1. intermetallic ErCu4Be (0001) (space group P-6m2, #187), slab: large: DFT-r2SCAN adsorption energy of H2O by r2SCAN -0.98 eV, adsorption energy of NH3 by r2SCAN -1.17 eV, adsorption energy of H2O less that of NH3 by r2SCAN 0.19 eV
2. intermetallic Tm2Cu2Pb (space group Cmmm, #65): DFT-r2SCAN adsorption energy of H2O by r2SCAN -0.98 eV, adsorption energy of NH3 by r2SCAN -1.01 eV, adsorption energy of H2O less that of NH3 by r2SCAN 0.026 eV
3. HfNi15Ge4 (space group P4/mmm), (115) surface: DFT-r2SCAN adsorption energy of H2O by r2SCAN -1.04 eV, adsorption energy of NH3 by r2SCAN -1.28 eV, adsorption energy of H2O less that of NH3 by r2SCAN 0.238 eV
4. intermetallic Cu3Sn (10-10) (space group P63/mmc, #194): DFT-r2SCAN adsorption energy of H2O by r2SCAN -0.26 eV, adsorption energy of NH3 by r2SCAN -0.51 eV, adsorption energy of H2O less that of NH3 by r2SCAN 0.249 eV
5. intermetallic WAl (001) (space group P4/nmm, #129): DFT-r2SCAN adsorption energy of H2O by r2SCAN -0.59 eV, adsorption energy of NH3 by r2SCAN -0.86 eV, adsorption energy of H2O less that of NH3 by r2SCAN 0.269 eV
6. manganese nickel antimonide Mn4Ni15Sb (space group P4/mmm, #123), (001) slab: DFT-r2SCAN adsorption energy of H2O by r2SCAN -0.53 eV, adsorption energy of NH3 by r2SCAN -0.76 eV, adsorption energy of H2O less that of NH3 by r2SCAN 0.226 eV
7. copper silicide Cu13Si2 (space group Cmcm, #63), (010) slab, slab: large: DFT-r2SCAN adsorption energy of H2O by r2SCAN -0.39 eV, adsorption energy of NH3 by r2SCAN -0.77 eV, adsorption energy of H2O less that of NH3 by r2SCAN 0.384 eV
8. intermetallic ReRu3 (0001) (space group P63/mmc, #194): DFT-r2SCAN adsorption energy of H2O by r2SCAN -0.61 eV, adsorption energy of NH3 by r2SCAN -1.11 eV, adsorption energy of H2O less that of NH3 by r2SCAN 0.499 eV
9. Cu3SiSe4 (101) (space group I-42m, #121), slab: large: DFT-r2SCAN adsorption energy of H2O by r2SCAN -0.70 eV, adsorption energy of NH3 by r2SCAN -1.02 eV, adsorption energy of H2O less that of NH3 by r2SCAN 0.316 eV
10. intermetallic Ni3Ga (111) (space group Pm-3m, #221): DFT-r2SCAN adsorption energy of H2O by r2SCAN -0.37 eV, adsorption energy of NH3 by r2SCAN -0.80 eV, adsorption energy of H2O less that of NH3 by r2SCAN 0.423 eV
11. yttrium germanide Y4Ge3 (space group I-43d, #220), (211) slab: DFT-r2SCAN adsorption energy of H2O by r2SCAN -1.17 eV
12. ruthenium monoboride (RuB) (space group P-6m2, #187), (11-21) slab: DFT-r2SCAN adsorption energy of H2O by r2SCAN -0.86 eV, adsorption energy of NH3 by r2SCAN -1.24 eV, adsorption energy of H2O less that of NH3 by r2SCAN 0.384 eV
13. La2Ni4CuGe3 (space group P4mm), (112) surface, slab: large: DFT-r2SCAN adsorption energy of H2O by r2SCAN -0.92 eV, adsorption energy of NH3 by r2SCAN -1.00 eV, adsorption energy of H2O less that of NH3 by r2SCAN 0.080 eV
14. B11 ZrAg (space group P4/nmm), (001) surface: DFT-r2SCAN adsorption energy of H2O by r2SCAN -0.30 eV, adsorption energy of NH3 by r2SCAN -0.44 eV, adsorption energy of H2O less that of NH3 by r2SCAN 0.14 eV
15. nickel palladium arsenide NiPdAs (space group P-62m, #189), (11-21) slab: DFT-r2SCAN adsorption energy of H2O by r2SCAN -0.44 eV, adsorption energy of NH3 by r2SCAN -0.87 eV, adsorption energy of H2O less that of NH3 by r2SCAN 0.43 eV
16. La2Ni7 (space group R-3m), (0001) surface: DFT-r2SCAN adsorption energy of H2O by r2SCAN -0.74 eV, adsorption energy of NH3 by r2SCAN -0.71 eV, adsorption energy of H2O less that of NH3 by r2SCAN -0.029 eV
17. intermetallic TiTaMo (001) (space group I4mm, #107), slab: large: DFT-r2SCAN adsorption energy of H2O by r2SCAN -0.78 eV, adsorption energy of NH3 by r2SCAN -1.01 eV, adsorption energy of H2O less that of NH3 by r2SCAN 0.236 eV
18. Heusler InCu2Tb: DFT-r2SCAN adsorption energy of H2O by r2SCAN -0.96 eV, adsorption energy of NH3 by r2SCAN -1.12 eV, adsorption energy of H2O less that of NH3 by r2SCAN 0.169 eV
19. MoAlSi (space group P3212): DFT-r2SCAN (remark: −0.78 eV and −1.05 eV on other faces) adsorption energy of H2O by r2SCAN -0.81 eV
20. hcp Gd (space group P63/mmc), (10-11) surface: DFT-r2SCAN adsorption energy of H2O by r2SCAN -0.88 eV, adsorption energy of NH3 by r2SCAN -0.87 eV, adsorption energy of H2O less that of NH3 by r2SCAN -0.012 eV
21. Fe2Co3Ga (space group P-3m1), (10-14) surface: DFT-r2SCAN adsorption energy of H2O by r2SCAN -0.49 eV, adsorption energy of NH3 by r2SCAN -0.87 eV, adsorption energy of H2O less that of NH3 by r2SCAN 0.383 eV
22. samarium iridium boride SmIr3B2 (space group P6/mmm, #191), (11-21) slab, slab: large: DFT-r2SCAN adsorption energy of H2O by r2SCAN -1.15 eV, adsorption energy of NH3 by r2SCAN -1.25 eV, adsorption energy of H2O less that of NH3 by r2SCAN 0.098 eV
23. YCoOs (space group Imma), (001) surface, slab: large: DFT-r2SCAN adsorption energy of H2O by r2SCAN -1.12 eV, adsorption energy of NH3 by r2SCAN -1.13 eV, adsorption energy of H2O less that of NH3 by r2SCAN 0.012 eV
24. intermetallic ScW2 (space group Fd-3m, #227): DFT-r2SCAN adsorption energy of H2O by r2SCAN -1.09 eV